HSE06 hybrid DFT gives the (110) surface plane of ZrNiCuAl (#216) (4.3 Å thick film) a calculated band gap E_g of 0.43 eV.